Computed values

1. Rb₂PbUS₄ [P2/m]: r2SCAN+rVV10 splitting between the top valence band and the next same-spin band 0.31 eV
2. SrAuNpTe3 [Cmcm]: r2SCAN+rVV10 splitting between the top valence band and the next same-spin band 0.04 eV
3. MgMnCrS₄ [C2/c]: r2SCAN splitting between the top valence band and the next same-spin band 0.73 eV
4. Tl2MgUSe4 [P2/m]: r2SCAN+rVV10 splitting between the top valence band and the next same-spin band 0.33 eV
5. MnGe₂Cl₆ [C2/m]: r2SCAN+U+rVV10 splitting between the top valence band and the next same-spin band 0.04 eV
6. CsSnMoF₆ [Imma]: r2SCAN+U splitting between the top valence band and the next same-spin band 0.07 eV
7. CsMnPuF₆ [P312]: r2SCAN+U splitting between the top valence band and the next same-spin band 0.12 eV, energy offset to the valence-band maximum of the other spin channel 2.00 eV
8. C₁₆H₃₂CoN₆O₁₄ [P-1]: r2SCAN+rVV10 splitting between the top valence band and the next same-spin band 0.15 eV, energy offset to the valence-band maximum of the other spin channel 0.46 eV